A Mo atom (in Cl2MoO; bonded to O and 2 Cl, and to 2 Co of the surface) of reacted MoOCl4 (split into Cl2MoO (on Co) and 2 × Cl (on Co)) on pristine Co(0001) (coverage 1.19 per nm²) was studied in PBEsol ΔSCF on r²SCAN+rVV10 geometries (remark: its lab check passed, but had no case like this; its calibration, in a metal, may not carry over; other products may be lower; about the mean of a spin-split line; less sure for a transition metal in a compound), where its EB(Mo 3d5/2) (EF = 0, calibrated to one experimental line) equals 228.84 eV.